DFT results

compound	symmetry	case	functional	remark	result
gas-phase reaction Nb(NtBu)(NEt2)3 + H2O → Nb(NtBu)(NEt2)2(OH) + HNEt2	-	-	PBE0-D3(BJ)	not checked against measurements	reaction enthalpy ΔH_r at T = 298 K -46.8 kJ/mol; ΔS_rxn at 298 K and 1 bar 42 J/(mol K)
CCHCHCHC* → CHCHC* + CHC* step on the Al-terminated (110) facet of γ-TiAl	-	-	optB88-vdW//rev-vdW-DF2	not checked against measurements	ΔE of reaction with adsorbates at infinite separation 0.50 eV
SiO2(101) surface in the α-cristobalite phase with a silanol number of 4.9 OH/nm² (single silanols)	-	etch step (*O)3Zr(OH) + HF(g) → (*O)3ZrF + H2O(g) (HF replacing OH; Zr in place of the reacting Si atom), 1.63 nm² cell	RPBE//r2SCAN+rVV10	r2SCAN+rVV10 missed its lab check on barriers; a barrierless path may exist; a higher saddle may lie on the way; the saddle covers only a later part of the step	ΔE‡ relative to the initial state of the path 0.21 eV; barrier height relative to the separated reactants -0.92 eV; overall activation barrier including desorption (largest uphill energy difference from any state to a later one) 0.44 eV
gas-phase reaction SnMe3(OtBu) → SnMe3(OH) + Me2C=CH2	-	-	transition-state theory on PBE0-D3(BJ)	not checked against measurements	log10 of the high-pressure-limit unimolecular rate constant k∞ in s⁻¹ at 200 °C -13.0; log10 of the high-pressure-limit unimolecular rate constant k∞ in s⁻¹ at 300 °C -8.3; log10 of the high-pressure-limit unimolecular rate constant k∞ in s⁻¹ at 400 °C -5.0
c-Si	-	O-S pair (O_i–S_Si), charge +1, spin 1/2, about C1 symmetry, nucleus: Si with 4 Si at 2.35 to 2.36 Å, 5.78 Å from the atom with the most spin	DD-PBE0 on HSE06 geometries	the isotropic part lacks core polarization	isotropic hyperfine interaction with the ²⁹Si nucleus -27.8 MHz; b(²⁹Si) (A∥ = a + 2b) -1.76 MHz
V_O in a stack of (010) m-ZrO2 between (001) TiN electrodes	-	9.9 Å from the electrode's outer plane at interface 2, in the monoclinic ZrO2, at a site bonded to 3 Zr, 9.2×10¹³ per cm²	LAK	one site in one model	charge state at the electrode Fermi level 0.00 e; Bader electrons gained by the electrode from the defect 0.00
cleavage of the SbBr(NH2)–Br bond in gas-phase SbBr2(NH2)	-	-	ωB97M-V//ωB97X-D3(BJ)	not checked against measurements	D_0 2.79 eV
H interstitial in amorphous In-Ga-Zn-O (In:Ga:Zn = 2:2:1)	-	168-atom sample no. 5	HISS	a learned potential made the glass; the activation energy is too high, to judge by measurements	long-range E_m from the lowest-energy site in the +1 charge state 1.54 eV
1T-HfS2	-	interstitial F (F_i), with the pure elements as reservoirs	r2SCAN+rVV10 with HSE06 band edges	a lower state may be missing; not checked against measurements	midgap formation energy -2.15 eV; lowest-formation-energy charge state at midgap -1 e
c-BN	-	nitrogen–boron divacancy (VN–VB), charge -1, spin 1/2, about Cs symmetry, nucleus: N with 4 B at 1.56 to 1.59 Å, 2.45 Å from the atom with the most spin, mean of 2 alike	DFT-HSE06	-	a_iso(¹⁴N) 7.50 MHz; b(¹⁴N) in A∥ = a + 2b 2.44 MHz; ¹⁴N quadrupole coupling constant e²qQ/h 0.18 MHz; EFG asymmetry (V_xx − V_yy)/V_zz 0.13; atomic spin population (Voronoi partitioning) 0.038 electrons; s contribution to the site's PAW-sphere spin magnetisation 0.003 electrons
zinc blende ZnO with Li on 8.33% of the cation sites and In on 8.33% of the cation sites	-	stress-free, one quasi-random Zn40Li4In4O48 cell	r2SCAN+rVV10	-	effective coordination number of O 4.0; mean bond length at O sites 1.975 angstrom
a-In-Ga-O (cation ratio In:Ga = 1:2)	-	O atom (neighbours Ga at 1.81 Å (which has 4 O), In at 2.10 Å (6 O), In at 2.11 Å (6 O); 3.83 Å from the defect) at an O vacancy (charge +2; the missing O was bonded to 1 In and 2 Ga; nearest metals Ga at 1.8 Å, Ga at 2.2 Å, In at 2.7 Å, Ga at 3.5 Å and Ga at 3.5 Å)	DFT-r2SCAN	not checked against measurements; a learned potential made the glass; includes a lasting rearrangement of the glass; without the cell's charged background, about 0.2 eV higher per unit of positive charge; with the core hole its sign may differ	O 1s binding energy shift in the initial-state approximation, relative to the O mean in the pristine film -0.54 eV; initial-state O 1s core-level shift (CLS) from the same atom's binding energy in the pristine structure -0.94 eV
a-InGaZnO (In:Ga:Zn = 1:2:1)	-	Zn atom (bonded to 4 O; to 5 O without the defect; 3.36 Å from the defect) at an O vacancy (charge 0; the missing O was bonded to 1 In and 2 Ga; nearest metals In at 1.6 Å, Ga at 1.7 Å, Ga at 2.9 Å, In at 3.1 Å and Zn at 3.4 Å)	DFT-r2SCAN	such values missed their lab check; a learned potential made the glass; includes a lasting rearrangement of the glass; the sign means little, as η is near 1	⁶⁷Zn quadrupole coupling constant (C_Q) 35.0 MHz; electric-field-gradient (EFG) asymmetry η 0.90
cubic Ir	Fm-3m	under a constant hydrostatic pressure of 8 GPa, in shear on (111) along [11-2], other stresses relaxed, stress and strain counted from the hydrostatic state	RPBE	not checked against measurements; in r2SCAN an instability sets in before the peak	ideal shear strength τ_max (first peak of true stress vs. strain) 19.4 GPa; engineering shear strain at peak shear stress 15.2 %
Al3Ti	I4/mmm	0.2 at.% excess Al, D022 structure	RPBE + transition-state theory with r2SCAN vibrations	the same calculation in r2SCAN missed its lab check on diffusion in compounds	in-plane (basal) diffusion activation energy Q of Al at 300 °C (net atomic transport, not tracer) 2.82 eV; log10 D of Al (D in cm²/s, net transport, not tracer) at 100 °C, perpendicular to the c axis -39.7; log10 D of Al (D in cm²/s, net transport, not tracer) at 300 °C, perpendicular to the c axis -26.4; log10 D of Al (D in cm²/s, net transport, not tracer) at 400 °C, perpendicular to the c axis -22.7
ZB indium(III) phosphide	-	erbium incorporated on the indium sublattice, neutral charge state	DFT-r2SCAN	-	direction-independent on-site spring constant k of erbium 10.3 eV/Å²
pair of neutral Ba and Bi atoms in vacuum	-	lowest electronic state found, the interaction energy over the bare nuclei's repulsion	scalar-relativistic r2SCAN	not checked against measurements; lacks spin-orbit coupling, which matters here	ratio of the interatomic potential to the unscreened nuclear Coulomb repulsion at 1.2 Å 0.00323; ratio of the interatomic potential to the unscreened nuclear Coulomb repulsion at 1.3 Å 0.00242; ratio of the interatomic potential to the unscreened nuclear Coulomb repulsion at 1.4 Å 0.00183; ratio of the interatomic potential to the unscreened nuclear Coulomb repulsion at 1.5 Å 0.00138; ratio of the interatomic potential to the unscreened nuclear Coulomb repulsion at 1.6 Å 0.00104; ratio of the interatomic potential to the unscreened nuclear Coulomb repulsion at 1.8 Å 0.000568
molybdenum (100) surface, bare before adsorption, with 7.6 × 10¹⁴ Cl atoms/cm² adsorbed	-	reaction HCl(g) → Cl(surface) + 1/2 H2(g), 0.79 nm² cell	RPBE//r2SCAN+rVV10	r2SCAN+rVV10 missed its lab check; r2SCAN+rVV10's magnetism here may be an artefact	mean energy change of the reaction on going from zero to this coverage -1.67 eV
gas-phase reaction NFCl2 → NFCl + Cl	-	-	r2SCAN-D4//PBE0-D3(BJ)	not checked against measurements	bond dissociation enthalpy (BDE) at 298 K 140.0 kJ/mol
bare monoclinic WO3(001)	-	etch step CH3Cl(g) → CH3 (on 1 O) + Cl (on 1 W) (CH3Cl breaking its C-Cl bond), 1.08 nm² cell	RPBE//r2SCAN+rVV10	not checked against measurements	binding energy of the reactant on the surface before reaction (negative if bound) 0.17 eV; energy of reaction, separated reactants to product 0.74 eV
tetragonal calcium tin germanide Ca2SnGe2	P4/mbm	r2SCAN structure	PBEsol + Boltzmann transport with a constant relaxation time	the same calculation in r2SCAN missed its lab check on Hall coefficients for a constant mean free path	normal Hall coefficient at 295 K (low field along a, negative for n-type conduction) -0.823 ×10⁻¹⁰ m³/C; low-field ordinary R_H (295 K, H ∥ c) 6.33 ×10⁻¹⁰ m³/C; ordinary R_H at 295 K (low-field limit, directional average, negative if electron-like) 1.56 ×10⁻¹⁰ m³/C
Si(NH2)2F-NH2 (silicon nitride cluster model) + HF2⁻ in water at the first intermediate of Si-N cleavage	-	3 further explicit waters, etchant at 1 mol/L, associative path; at this point: adduct	B3LYP-D4/C-PCM	-	Si–N(leaving group) distance 1.735 angstrom
cubic BAs	-	C substituting for As (CAs), with the pure elements as reservoirs	r2SCAN with HSE06 band edges	not checked against measurements	midgap formation energy 1.57 eV; lowest-formation-energy charge state at midgap -1 e
β-Si3N4	-	P substituting for N (PN), on the N site with 3 Si neighbours at a mean 1.74 Å, net spin 1 μB at charge -1 and 0 μB at charge -2, in a metastable form at charge -2	HISS	one charge is never the lowest (negative U)	mass-weighted atomic displacement between the relaxed -1 and -2 charge states 2.39 amu^½ Å; largest single-atom relaxation between charge states -1 and -2 0.24 angstrom
gaseous Ni(CO)4	-	10 Pa in 100 Pa of N2	unimolecular rate theory on r2SCAN-D4//PBE0-D3(BJ)	the same calculation in ωB97M-V missed its lab check on main-group rates	log10 of the upper-bound overall first-order rate of one-step unimolecular decomposition in s⁻¹ at 100 °C -1.5; log10 of the upper-bound overall first-order rate of one-step unimolecular decomposition in s⁻¹ at 200 °C 1.7; log10 of the upper-bound overall first-order rate of one-step unimolecular decomposition in s⁻¹ at 300 °C 3.6; log10 of the upper-bound overall first-order rate of one-step unimolecular decomposition in s⁻¹ at 400 °C 4.7; lower bound on the temperature at which the total one-step unimolecular decomposition rate reaches 0.01 s⁻¹ 90 °C
a-Ga-Zn-O (cation ratio Ga:Zn = 2:1)	-	O atom (bonded to 2 Ga and 1 Zn at 1.85 to 1.99 Å), defect-free, quenched sample 1	DFT-r2SCAN	such values missed their lab check; a learned potential made the glass	C_Q(¹⁷O) 4.44 MHz; electric-field-gradient (EFG) asymmetry η 0.51
4-layer stack of H-MoTe2 in AbA BcB CbC BaB stacking	-	sites lettered from the bottom, anions in capitals	DFT (LDA)	not checked against measurements	VBM relative to the vacuum level above -5.054 eV; E_C − E_vac,top -4.291 eV
hexagonal lanthanum rhodium silicide LaRh3Si2	P6/mmm	-	DFT-r2SCAN	not checked against measurements; the lattice has imaginary phonons at 295 K in one or more functionals	Rh d contribution to the projected density of states at the Fermi level 41 %; Si s contribution to the projected density of states at the Fermi level 4 %; percentage Si p character of the projected density of states at the Fermi level 26 %; Si d contribution to the projected density of states at the Fermi level 1 %
reaction CuI* + SiH3* → Cu* + SiH3I* on Cu(111)	-	-	r2SCAN+rVV10//rev-vdW-DF2	the same calculation in rev-vdW-DF2 missed its lab check	barrier height from the separately adsorbed reactants 1.11 eV
an O vacancy near the interface of Al2O3 on 4H-SiC(0001)	-	0.5 Å into the amorphous Al2O3 from interface 2, the C face, (000-1), of 4H-SiC against Al2O3, at a site bonded to 1 Al + 1 C	DFT-HSE06	one site in one model; a metastable level; includes a wider rearrangement of the stack; the carrier is trapped on other atoms nearby; not converged with the cell's size; this method missed its lab check; includes rebonding	ε_vert(-1 → -2) − E_VBM of 4H-SiC 2.54 eV; reorganization energy in the final charge state, q = -1 → -2 1.37 eV; ΔQ between the relaxed geometries of charge states -1 and -2 4.3 amu^½ Å
hydroxylated monoclinic ZrO2(-111) with 4.5 bridging OH nm⁻²	-	reaction O-H* + MoCp2H2 → O-MoH2(C5H5)* + CpH (MoCp2H2 = bis(cyclopentadienyl)dihydridomolybdenum), 1.33 nm² cell, gas at 10 Pa	transition-state theory on r2SCAN+rVV10	this method missed its lab check on sticking probabilities	log10 of the reverse rate constant in s⁻¹ at 250 °C 7.3; base-10 logarithm of the reactive sticking coefficient, 250 °C -9.9
Sr dissolved interstitially in low-k organosilicate glass (SiCOH) with two CH3 groups for every three Si	-	charge +1, mean over cells' lowest sites	DFT-r2SCAN	the glass is a bond-switching model	net Bader charge of Sr 1.21 e; total spin moment M_tot 1 μB